Simulation summary

The aluminum–manganese complex (Al(Ga)–Mn(Ga)) in GaN (charge -1, spin 5/2, about C1 symmetry, nucleus: Ga with 4 N at 1.90 to 1.96 Å, 3.2 Å from the atom with the most spin) was studied in DFT-HSE06, where its quadrupole coupling eQVzz/h of ⁶⁹Ga equals -12.9 MHz, its field-gradient asymmetry η equals 0.23, its net spin on the atom (in its Voronoi cell) equals 0.009 electrons, its net s spin on the atom (in its PAW sphere) equals 0.002 electrons, its net p spin on the atom (in its PAW sphere) equals 0.003 electrons and its net d spin on the atom (in its PAW sphere) equals 0.003 electrons. Be on Ga's site next to Zr on Ga's site in β-Ga2O3 [C2/m] (charge +1, spin 1/2, on the Ga site with 4 O at a mean 1.84 Å and the Ga site with 6 O at a mean 2.00 Å, about C1 symmetry, nucleus: Ga with 6 O at 1.92 to 2.11 Å, 2.11 Å from the atom with the most spin) was studied in r2SCAN on HSE06 geometries, where its quadrupole coupling eQVzz/h of ⁶⁹Ga equals 20.1 MHz and its net spin on the atom (in its Voronoi cell) equals -0.007 electrons.